1. AgHg2GaSe3S [Cm]: DFT (PBEsol) volume 25.6 Å³ per atom
2. AgCs2Cl7 [I4/mmm, tetragonal]: r2SCAN meta-GGA volume 31.2 Å³ per atom